We ran DFT-r2SCAN on ordered WSe₁.₂Te₀.₈ (P3̄m1, No. 164) and found that its density of states within about 0.4 eV of the Fermi level is 0.381 states/eV per atom.

When TaTi2O6 (P312) is calculated with DFT-PBEsol, the density of states within about 0.4 eV of the Fermi level is 0.577 states/eV per atom, the spin polarisation near the Fermi level is 26.72 %, the largest spin moment on one atom is 0.297 μB and the energy relative to the P-31m order with 67% unlike pairs is 52.14 meV/atom.

We ran DFT-r2SCAN on C₅Ge₄Si₇ (Pm, No. 6) and found that its density of states within about 0.4 eV of the Fermi level is 0.226 states/eV per atom.

When cobalt monosulfide (P6₃/mmc, No. 194) is calculated with rSCAN, the density of states within about 0.4 eV of the Fermi level is 0.963 states/eV per atom.

We ran HSE06+D3(BJ) on Sn5SSe5Te4 (P3m1) (-2% biaxial strain in the (0001) plane) and found that its density of states within about 0.4 eV of the Fermi level is 0.183 states/eV per atom.

When IrMn (P4/mmm) is calculated with DFT-PBEsol, the density of states within about 0.4 eV of the Fermi level is 0.984 states/eV per atom and the largest spin moment on one atom is 2.014 μB.

When MgCu2O3 (Pmmn) is calculated with AM05, the density of states within about 0.4 eV of the Fermi level is 0.372 states/eV per atom.

We ran DFT-PBEsol on Fe₁₅Pt (Pm3̄m, No. 221) (under uniaxial strain of +1% in the [001] direction, other dimensions fixed) and found that its density of states within about 0.4 eV of the Fermi level is 0.898 states/eV per atom, its spin polarisation near the Fermi level is 15.65 %, its largest spin moment on one atom is 2.387 μB, its energy relative to the unstrained cell is 0.733 meV/atom and its uniaxial stress, positive in tension is 2.649 GPa.

When ordered Hf₀.₅Ti₀.₅Se₂ (Cm, No. 8) is calculated with rVV10, the density of states within about 0.4 eV of the Fermi level is 0.266 states/eV per atom and the energy relative to the C2/m order is -0.172 meV/atom.

When C₂₀H₂₀F₆O₄PS₁₂ (P1̄, No. 2) (+0.75% [010] uniaxial strain) is calculated with HSE06+D3(BJ), the density of states within about 0.4 eV of the Fermi level is 0.059 states/eV per atom.

We ran DFT-r2SCAN on Cu2GeS3 (Cm) and found that its density of states within about 0.4 eV of the Fermi level is 0.336 states/eV per atom.

When Au₂Cr (I4/mmm, No. 139) (+1.2% [001] uniaxial strain) is calculated with DFT-PBEsol, the density of states within about 0.4 eV of the Fermi level is 0.685 states/eV per atom, the largest spin moment on one atom is 3.349 μB, the orbital moment of the most magnetic element is -0.043 μB, the energy relative to the unstrained cell is 0.924 meV/atom and the uniaxial stress, positive in tension is 1.674 GPa.